Measurements on Te (hexagonal, P3121) find a work function of 4.95 eV. PBE+D3(BJ) gives the (0001) trigonal Te surface (9.9 Å thick) a work function φ of 4.54 eV.